{"compound": "BiCu₂VO₆", "space_group": "P1̄", "method": "r²SCAN shifted to the HSE06 gap", "n∞": 2.20, "optical dielectric constant": 4.84, "optical constant n at 589 nm": 2.28, "long-wavelength refractive-index anisotropy": 0.154, "Δn(589 nm)": 0.194, "Abbe number (νd)": 18}
{"compound": "Ag₂PbAuCl₆", "space_group": "P1̄", "method": "r²SCAN+rVV10 shifted to the HSE06 gap", "n∞": 2.20, "optical dielectric constant": 4.85, "optical constant n at 589 nm": 2.00, "long-wavelength refractive-index anisotropy": 0.317, "Δn(589 nm)": 0.453, "direct absorption onset at α = 1 μm⁻¹ [eV]": 1.57}